Calculated properties

amorphous InGaZnO4 (cooled at 3 K/ps), Zn atom (neighbours O at 1.97, 1.97, 2.07 and 2.14 Å; H at 1.70 Å; nearest metal Zn at 2.87 Å; 1.7 Å from the defect) at interstitial H (charge 0; as H on metal; nearest metals Zn at 1.7 Å, Zn at 1.8 Å, Ga at 2.9 Å, Zn at 3.4 Å and Zn at 3.5 Å) by r2SCAN (remark: a learned potential made the glass; this form is never the stable one in HSE06) → s-like net spin within the atom's PAW radius -0.009 electrons, on-site p spin magnetisation within the PAW radius 0.012 electrons, d-orbital spin population in the atom's PAW sphere 0.075 electrons